DFT results

rhombohedral Ni₂Ge(BO₃)₂ in No. 148
functional: r2SCAN+U+rVV10
abs(C_Q) for Ge: 13.6 MHz
Ge NQR frequency ν_NQR (highest line): 2.27 MHz
V_zz(B): 2.72 ×10²¹ V/m²
asymmetry parameter η of the B EFG tensor: 0.00
abs(C_Q) for B: 2.67 MHz
B NQR frequency ν_NQR (highest line): 1.34 MHz